r2SCAN predicts that Zr2AuC [Cmcm] has a mean Bader charge (Zr) of 1.72 e, a mean Bader charge (Au) of -1.26 e and a mean Bader charge (C) of -2.18 e.

r2SCAN+U gives Ca2TiMoO6 [P-1] a mean Bader charge (Ca) of 1.60 e, a mean Bader charge (Ti) of 2.37 e, a mean Bader charge (Mo) of 2.35 e and a mean Bader charge (O) of -1.32 e.

r2SCAN+rVV10 gives C9H11NO4S [P2_1] a mean Bader charge (C) of 0.23 e, a mean Bader charge (H) of 0.12 e, a mean Bader charge (O) of -1.29 e, a mean Bader charge (N) of -1.42 e and a mean Bader charge (S) of 3.19 e.

r2SCAN gives Li2CrO4·2H2O [P2_12_12_1] a mean Bader charge (Li) of 0.91 e, a mean Bader charge (Cr) of 2.20 e, a mean Bader charge (O) of -1.08 e and a mean Bader charge (H) of 0.62 e.

r2SCAN predicts that CaNi2As2 [I4/mmm] has a mean Bader charge (Ca) of 1.41 e, a mean Bader charge (Ni) of -0.06 e and a mean Bader charge (As) of -0.65 e.

r2SCAN+rVV10 gives Li2ThBr6 [P-31m] a mean Bader charge (Li) of 0.91 e, a mean Bader charge (Th) of 2.45 e and a mean Bader charge (Br) of -0.71 e.

r2SCAN predicts that La2Pd4AgAs3 [P-4m2] has a mean Bader charge (La) of 1.66 e, a mean Bader charge (Pd) of -0.45 e, a mean Bader charge (Ag) of -0.09 e and a mean Bader charge (As) of -0.47 e.

r2SCAN gives SrYAuS3 [P2_1/m] a mean Bader charge (Sr) of 1.55 e, a mean Bader charge (Y) of 2.02 e, a mean Bader charge (Au) of -0.05 e and a mean Bader charge (S) of -1.17 e.

r2SCAN+U gives LaZnFe2O6 [Pm] a mean Bader charge (La) of 2.17 e, a mean Bader charge (Zn) of 1.34 e, a mean Bader charge (Fe) of 1.93 e and a mean Bader charge (O) of -1.23 e.

r2SCAN predicts that Mg14ZnSb [Amm2] has a mean Bader charge (Mg) of 0.71 e, a mean Bader charge (Zn) of -2.71 e and a mean Bader charge (Sb) of -2.48 e.

r2SCAN+rVV10 predicts that In7GaBi2 [C2/c] has a mean Bader charge (In) of 0.14 e, a mean Bader charge (Ga) of -0.32 e and a mean Bader charge (Bi) of -0.33 e.

r2SCAN gives LaScFe2Ge2C [Cm] a mean Bader charge (La) of 1.50 e, a mean Bader charge (Sc) of 1.64 e, a mean Bader charge (Fe) of 0.17 e, a mean Bader charge (Ge) of -0.97 e and a mean Bader charge (C) of -1.56 e.